Simulation summary

rev-vdW-DF2//r2SCAN+rVV10 run on amorphous SiO2 with 4.1 OH groups per square nanometer, reaction O-H* + O-SiH2(NHtBu)* → (O)2SiH2* + tBuNH2 (later ligand exchange; following O-H* + SiH2(NHtBu)2 → O-SiH2(NHtBu)* + tBuNH2; the grafted Si is bonded to one O of the surface), in-plane supercell area 1.45 nm² (remark: r2SCAN+rVV10 missed its lab check on barriers; may be largely strain; one patch of a glass that a learned potential made) finished: Ea from the start of the path = 0.41 eV, Eb,rev referenced to the adsorbed products = 0.34 eV, overall reaction barrier, maximum energy rise from any state to a subsequent state, including product desorption = 0.69 eV
HSE06-D3(BJ)//r2SCAN+rVV10 run on otherwise H-terminated Si(001)-(2×1) with rebonded SB steps, reaction SiH3Cl(g) → SiH3* + Cl* (dissociative adsorption) at two neighbouring rebonded atoms at a step's foot (bare Si and bare Si), in-plane supercell area 4.73 nm² (remark: r2SCAN+rVV10 missed its lab check on barriers) finished: forward reaction barrier from the adsorbed state = 0.10 eV, transition-state energy relative to the separated reactants = -0.32 eV, reverse activation energy = 2.40 eV, Ea,overall (largest energy increase from any state to a later one) = 0.10 eV